DFT results

r2SCAN on r2SCAN+rVV10 geometries run on (101) surface of α-cristobalite SiO2 bearing 2.4 trimethylsiloxy and 2.4 OH groups per square nanometer, C atom (in a molecule with no bond to the surface; bonded to 3 H and N; one of 6 alike) of intact adsorbed ZrCp(NMe2)3, adsorbed at an areal density of 0.61/nm² (remark: one of several forms of this termination) finished: Bader charge of C (ground state) = 0.40 e, Bader charge of C (with the core hole, counting its charge) = -0.73 e, adsorbate's gain of Bader electrons with the core hole (which overstates the charge transfer) = 0.04, range of the initial-state C 1s shifts over the like atoms (highest less lowest) = 0.22 eV